DFT results

Within WC, the Zn2STe (11-20) surface (R3m, rhombohedral) (slab thickness = 8.1 Å) is found to have a valence band maximum below the vacuum level of 5.5 eV.